Calculated properties

CdSc2 (P63/mmc, no. 194) by GGA-PBEsol => density of states within about 0.2 eV of the Fermi energy 0.832 states/eV per atom, G_H 37.65 GPa, aggregate Young's modulus Y (VRH) 95.76 GPa, C11 121.0 GPa, C12 63.16 GPa, C13 33.27 GPa
Mg2PtSr (R3m, no. 160) by v2-sregTM => density of states within about 0.2 eV of the Fermi energy 0.562 states/eV per atom, mean magnitude of the group velocity on the Fermi surface 5.730 10⁵ m/s
Al3CuRu2 (Cmmm, no. 65) by HSE12s => density of states within about 0.2 eV of the Fermi energy 0.234 states/eV per atom
BaGaGeZn2 (I-4m2, no. 119) by MS-PBEl => density of states within about 0.2 eV of the Fermi energy 0.404 states/eV per atom